DFT results

orthorhombic SnSi15 in Amm2 by GFN1-xTB (tight binding) → calculated band gap 0.2 eV
Y2ScInN4 in C2/m by LDA → heat of formation -1.7 eV per atom